Calculated properties

crystal & space group & system & theory & remark & result \\
\hline
aminated m-HfO₂(001) with 3.8 bridging NH₂/nm² and 3.8 bridging OH/nm² & - & C atom (in C5HF6O2; bonded to O and 2 C; one of 2 alike) of reacted hexafluoroacetylacetone (enol) (split into C5HF6O2 (on Hf) and H (on O)), coverage 0.95 per nm² & PBEsol ΔSCF on r2SCAN+rVV10 geometries & its lab check passed, but had no case like this; the surface is metastable, as it has a lower form; other products may be lower; less sure, as electrons probably drifted into a level that the hole pulls down & C 1s BE (vs. E_vac of the adsorbate-free surface, one-point calibration to experiment) 291.77 eV \\
antipolar orthorhombic (Pbca) ZrO₂ doped with 12.5 cat.% Ce & - & clamped to the polar phase's (001) plane at +2% biaxial strain, in its own lowest orientation, one quasi-random Zr28Ce4O64 cell & r2SCAN+rVV10 & - & effective CN of Ce 6.8; mean bond distance of Ce to its bonded neighbours 2.284 angstrom; effective CN of Zr 6.8; mean bond distance of Zr to its bonded neighbours 2.167 angstrom; effective CN of O 3.4; mean bond distance of O to its bonded neighbours 2.176 angstrom \\
the reaction CH3CH(CH3)NH* → CH3CH(CH3)N* + H* on Al/Cu-terminated θ-CuAl2(101) & - & - & RPBE//rev-vdW-DF2 & - & barrier height from the adsorbed reactant to the transition state 1.51 eV \\
ZnGaInO₄ & #10 & complex of an In vacancy defect and a Sn atom occupying a Ga lattice site, with its cations ordered, on the In site with 6 O neighbours at a mean 2.19 Å, net spin 2 μB at charge +2 and 1 μB at charge +1 & DD-r2SCAN & the same atoms are lower as another defect & double donor level (2+/1+) above Ev 1.29 eV; double donor level (2+/1+) below Ec 2.79 eV \\
HfSiO₄ & #141 & Sb atom occupying a Hf lattice site, charge 0, spin 1/2, about D2d symmetry, nucleus: O with 1 Si at 1.62 Å and 2 Hf at 2.11 to 2.27 Å, 4.54 Å from the atom with the most spin, mean of 4 alike & r2SCAN on HSE06 geometries & this charge is never the stable one; in a test radical the isotropic part was over 25% off the all-electron value & ¹⁷O Fermi contact term -7.91 MHz; A_dip(¹⁷O) (A∥ = A_iso + 2A_dip) -2.00 MHz \\
uncovered (110) face of tungsten & - & surface W atom (bonded to 10 W, and to O and C of the adsorbate; level with the adsorbate-free surface's top heavy atom; one of 2 alike) beside reacted COS (split into CO (on W) and S (on W)), coverage 0.88 per nm² & r2SCAN+rVV10 & other products may be lower & shortest W–W bond 2.68 angstrom; max. W-W bond distance 3.20 angstrom; W–O(ads) bond length 2.28 angstrom; W–C(ads) bond length 2.29 angstrom \\
the reaction CH3NC(CH3)NCH2* → CH3NC(CH2)NCH2* + H* on Al/Cu-terminated η2-CuAl(001) (axes b < c < a) & - & - & r2SCAN+rVV10//rev-vdW-DF2 & not checked against measurements & reaction energy with each species adsorbed separately 0.81 eV \\
Ga-Zn-O in the amorphous phase (Ga:Zn at. ratio 1:5) & - & Zn atom (bonded to 4 O at 1.93 to 1.99 Å) (the higher in coupling of 2 such), defect-free, quenched sample 4 & DFT (r2SCAN) & such values missed their lab check; a learned potential made the glass & C_Q (e²qQ/h) of ⁶⁷Zn 22.1 MHz; quadrupolar asymmetry parameter ηQ 0.30 \\
a-SiO₂ with free OH groups (restructured, HCl uptake of 5.5 molecules nm⁻²) & - & 1.45 nm² cell & HSE06//r2SCAN+rVV10 & a rebuilt layer, which a real surface needn't reach; one patch of a glass that a learned potential made & vacuum-level shift ΔE_vac from the unmodified surface, with the slab-interior potential as reference 0.78 eV \\
solid Cr(C11H12O)(CO)3 (C11H12O has SMILES C=C(C)C1Cc2ccccc2O1) & - & molecular crystal, space group P43212, 8 formula units per primitive cell & rev-vdW-DF2 & this method missed its lab check on differences between like compounds; this functional's sublimation energies depend on the pseudopotentials & static-lattice sublimation energy 123.9 kJ/mol; sublimation enthalpy at 298 K, estimated as the static lattice energy magnitude minus 2RT 118.9 kJ/mol; ΔE (crystal → unrelaxed gas-phase molecules) 128.4 kJ/mol; ΔE_intra (crystal conformation → relaxed gas-phase conformation) -4.6 kJ/mol \\
tetragonal (P42/nmc) HfO2 with Al on 6.25% of the cation sites and Mo on 3.12% of the cation sites & - & stress-free, one quasi-random Hf29Al2MoO64 cell & DFT (PBEsol) & not checked against measurements; the tetragonal cell is distorted, and is tetragonal only on average & average ion-clamped dielectric constant ε∞ 5.08 \\
gaseous BH(iPr)2 & - & name: diisopropylborane & CCSD(T)//ωB97X-D3(BJ) & - & vertical ionization potential 10.06 eV; ionization energy (adiabatic) 9.14 eV \\
amorphous-phase Ga₂O₃ & - & Ga atom (bonded to 4 O; 2.76 Å from the defect) at an O vacancy with one H 2.1 Å away (charge -1; as H on metal; the missing O was bonded to 3 Ga; the metals nearest to the vacant site are Ga at 1.4 Å, Ga at 1.6 Å, Ga at 2.2 Å, Ga at 3.2 Å and Ga at 3.6 Å) & DFT (r2SCAN) & such values missed their lab check; a learned potential made the glass; metals trap two of the electrons; the sign means little, as η is near 1 & ⁷¹Ga quadrupole coupling constant (C_Q) 19.1 MHz; quadrupolar asymmetry parameter ηQ 0.92 \\
Ir & #225 & random distribution of In on the Ir sublattice, 2.9 per 100 lattice sites, atoms at rest, averaged over directions & r2SCAN + Kubo-Greenwood on PBEsol geometries & - & ρ_res 11.7 μΩ cm; ρ_res/c (c = defect concentration) 4.1 μΩ cm per % of sites \\
cubic diamond (C) & - & substitutional Co impurity, charge -1, spin 1, about C3v symmetry, nucleus: C with 4 C at 1.53 to 1.55 Å, 3.86 Å from the atom with the most spin, mean of 3 alike & r2SCAN on HSE06 geometries & - & site spin magnetisation (Voronoi-cell integration) 0.010 electrons \\
IrAl₃ & #194 & free-standing (112̄0) slab, 0.21 nm thick,, 1 atomic layer & PBEsol on rescaled r2SCAN geometries & this method missed its lab check on elements' work functions; partly reconstructed from the ideal cut & work function 4.77 eV \\
bulk GaSb (F-43m) in which 1.56% of the gallium sites are occupied by magnesium (impurity density 2.7×10²⁰ cm⁻³) & - & periodic array of neutral dopants, at the undoped r2SCAN+rVV10 lattice & DFT (r2SCAN) & - & direction-averaged linear strain of the lattice at zero stress 0.070 %; linear lattice strain per unit dopant concentration 2.56 Å3 \\
zinc-blende ZnS(110), with one H2S for each top Zn, a third of them split into SH and H & - & band of the S-H stretch of weakly hydrogen-bonded SH2 bonded to Zn (the 4th highest in wavenumber of 4 such; one mode per cell), 1.2 nm² cell & DFT (PBEsol) & not checked against measurements & out-of-plane IR intensity per cell 2.5 km/mol \\
Si & - & complex of a substitutional Ga impurity and a substitutional Au impurity, net spin 1 μB at charge +1 and 2 μB at charge 0 & HISS + one-dimensional multiphonon theory with HSE06 coupling & the spin is unsure; the carrier changes its orbital on the way; from an extrapolated curve; such values missed their lab check badly, and real capture can be far faster & direct multiphonon hole capture cross-section at 300 K, charge state 0 1.4e-14 cm² \\
V_O defect in the interface region of a-La₂O₃ on a-HfO₂ & - & 1.3 Å into the amorphous HfO2 from interface 1, total charge +1, reaction: H in the O vacancy → the vacancy + H on a nearby anion & DFT (r2SCAN) & one path at one site in one model; not checked against measurements & activation barrier in the forward direction 2.50 eV \\
theta-Al₂O₃ & - & complex of a Si atom occupying an Al lattice site and a Si atom occupying an Al lattice site, charge +1, spin 1/2, on the Al site with 4 O at a mean 1.77 Å and the Al site with 4 O at a mean 1.77 Å, about Cs symmetry, nucleus: O with 1 Si at 1.71 Å and 3 Al at 2.00 to 2.06 Å, 1.71 Å from the atom with the most spin, mean of 2 alike & r2SCAN on HSE06 geometries & this charge is never the stable one; in a test radical the isotropic part was over 25% off the all-electron value & ¹⁷O Fermi contact term -67.2 MHz; A_dip(¹⁷O) (A∥ = A_iso + 2A_dip) -7.42 MHz \\
reaction Hf(MeCp)(NH2)* + H* → Hf(NH2)* + MeCpH* on Hf/N-terminated HfN(100) & - & MeCpH: 1-methylcyclopentadiene & rev-vdW-DF2 & this method puts whole depositions too far uphill & reaction energy with each species adsorbed separately 1.99 eV \\
amorphous Si3N4 with 4.3 NH2 and 4.3 NH per nm² & - & reaction N-H* + InMe3 → N-InMe2* + CH4 (first ligand exchange), 1.16 nm² cell & RPBE//r2SCAN+rVV10 & r2SCAN+rVV10 missed its lab check on barriers; its edge-sharing tetrahedra may be unusually reactive; one patch of a glass that a learned potential made & Ea (from the adsorbed state) 1.01 eV; relative energy of the TS (separated reactants = 0) 1.05 eV; ΔE‡_rev (adsorbed products → TS) 1.70 eV; overall ΔE‡ including the desorption step (greatest rise from any state to any that follows it) 1.05 eV \\
the aqueous equilibrium [Hf(C3H2O4)2(H2O)3] ⇌ [Hf(C3H2O4)2(OH)(H2O)2]⁻ + H⁺ & - & ligand, in any protonation state: malonate & LC-ωPBE-D3(BJ)/SMD//B3LYP-D4 with no outer waters and a literature proton hydration energy & the same calculation in ωB97M-V/SMD missed its lab check; the method's mean absolute error on like measurements is 4.1 log units & acid ionization constant (pK_a) at 25 °C 1.5 \\
AlN & - & complex of a S atom occupying a N lattice site and a Ge atom occupying an Al lattice site, in its lowest form at each charge & DD-r2SCAN & the pair may not be bound; not checked against measurements & transition level (2+/0) above Ev 4.46 eV; pressure dependence of the (+2/0) level above EV, d(ET − EV)/dP 13 meV/GPa; pressure derivative of the (+2/0) level depth below the conduction-band minimum 30 meV/GPa \\
W interstitial in a-TiO₂ & - & charge +4, mean over cells' lowest sites & DFT (r2SCAN) & a learned potential made the glass; charge or spin leaves the guest in some cells & Bader charge of W 2.73 e; net spin moment 0.7 μB \\
SiC & #186 & recoil event initiated on the carbon sublattice, 4H polytype, on one of the polytype's inequivalent sites, bonded to 4 Si, 192-atom cell at 0 K, kicked along [0.45 0.55 -1 0.12], 26° from pointing at a bonded neighbour, on a line that passes 0.8 Å from the C atom 3.0 Å ahead, one trajectory after a recoil of 51.4 eV & r2SCAN molecular dynamics & - & recoil atom displacement after 23.72 fs 2.81 angstrom; recoil atom displacement after 36.68 fs 2.90 angstrom; recoil atom displacement after 54.31 fs 2.95 angstrom; recoil atom displacement after 81.62 fs 3.34 angstrom; recoil atom displacement after 122.4 fs 3.11 angstrom; recoil atom displacement after 181.43 fs 2.84 angstrom \\
In-Ga-O in the amorphous phase (In:Ga at. ratio 1:1) & - & O atom (bonded to 1 In and 2 Ga; 3.19 Å from the defect) at interstitial H (charge -1; as H on metal; nearest metals Ga at 1.7 Å, In at 1.8 Å, Ga at 2.7 Å, In at 3.1 Å and Ga at 3.3 Å) & DFT (r2SCAN) & such values missed their lab check; a learned potential made the glass; usually not the lowest form at this charge; includes a lasting rearrangement of the glass & ¹⁷O QCC (C_Q) 5.67 MHz; quadrupolar asymmetry parameter ηQ 0.16 \\
F-adsorbed NiAl(110) (θ = 17.3 F/nm², initially adsorbate-free surface) & - & removal of one surface atom as AlF3(g), 0.92 nm² cell & RPBE//r2SCAN+rVV10 & not checked against measurements; a rebuilt layer, which a real surface needn't reach; an upper bound & E_rem, lowest value among the sites found, any ligands sourced from the surface 1.48 eV \\
surface obtained by adding 1.1 Cl atoms per nm² to bare Al(110) & - & recoil ejection of AlCl from the surface, kick along the outward normal to the group fragment of 1 Al and 1 Cl as a whole, which has 7 Al-Al bonds to the surface and whose Al lies 2.15 Å below the highest atom, 0.90 nm² cell at 0 K & DFT (r2SCAN) & - & mean Al-Al anchoring bond length, pre-kick 2.83 angstrom; Al–Cl distance inside the group before the recoil kick 2.15 angstrom; net Bader (AIM) charge on the group in the pre-recoil state -0.11 e; QTAIM charge of the kicked Al atom prior to the kick 0.72 e; pre-recoil average Bader net charge of the aluminum atoms bonded to it 0.04 e \\
Al(CH₃CH(CH₃)O)(CH₃)₂ + HI → Al(CH₃CH(CH₃)O)(CH₃)I + CH₄ (gas phase) & - & - & r2SCAN-D4//ωB97X-D3(BJ) & the same calculation in ωB97M-V missed its lab check on activation energies & ΔH‡ (298 K, singlet path, vs. separated reactants) -6.7 kJ/mol \\
polar orthorhombic (Pca21) HfO₂ with Tm on 6.25% of the cation sites and compensating vacancies on 1.56% of the O sites & - & stress-free, one quasi-random Hf30Tm2O63 cell & r2SCAN+rVV10 & - & ⟨ε^S⟩, static relative permittivity 20.8; static dielectric constant along the long a axis at fixed strain 18.5; εb at fixed strain (static) 22.2; low-frequency dielectric constant along [001], the polar axis, at constant strain 21.8 \\